Simulation summary

[PBEsol] MoAg in Cmmm (remark: without LO-TO splitting): highest optical phonon frequency at Γ = 212 cm^-1
[PBE+D3(BJ)] SnZnO2 in P21/m (remark: without LO-TO splitting): highest optical phonon frequency at Γ = 570 cm^-1